Calculated properties

According to r2SCAN meta-GGA, Zr57O23 [P321] has a modulus of rigidity (G) of 74 GPa and an E-modulus of 191 GPa. At the r2SCAN meta-GGA level, trigonal SrMgHgAs2 [P3m1] shows an atomic volume of 25.4 Å^3/atom. At the r2SCAN meta-GGA level, Cr23C6-type Fe23B6 [Fm-3m] shows a formation energy from the elements of -0.12 eV per atom. At the r²SCAN+rVV10 level, orthorhombic Hg3Al6Ge2SiAs12 [I222] shows a theoretical density of 5.40 g/cm^3, a decomposition energy (negative if stable) of 32 meV per atom and an energy of cohesion of 3.40 eV per atom. According to r2SCAN meta-GGA, β-B2O3 has a formation energy from the elements of -2.53 eV per atom. When B2O3 (phase not stated) is measured, the formation enthalpy is -302 kcal/mol (298 K, crystalline). At the r2SCAN meta-GGA level, cubic Tm3YBi4 [Pm-3m] shows a theoretical density of 9.72 g/cm^3, a decomposition energy (negative if stable) of 3 meV per atom and a N(EF) of 0.10 per eV per atom. According to r2SCAN meta-GGA, AgCu3Ti4O12 [Im-3] has a maximum magnetic moment on an individual atom of 0.63 μ_B and a magnitude of the spin polarization at the Fermi level of 0.00 %. At the r2SCAN meta-GGA level, Pt2Al [Pnma] shows a theoretical density of 15.82 g/cm^3, a decomposition energy (negative if stable) of -11 meV per atom, an energy of cohesion of 5.89 eV per atom and a N(EF) of 0.36 per eV per atom. At the HSEsol level, anhydrite (CaSO4) [Cmcm] shows a net magnetization of 0.00 μB per atom. At the r²SCAN+rVV10 level, CaMg4Te5 [R-3m] shows a modulus of rigidity (G) of 32 GPa and an E-modulus of 80 GPa. According to r2SCAN meta-GGA, rhombohedral CaTiO3(02-21) [R3c] has a surface energy σ of 1.33 J m⁻². At the r²SCAN+D4 level, rhombohedral Bi2GeS4 [R-3m] shows a formation energy from the elements of -0.34 eV per atom.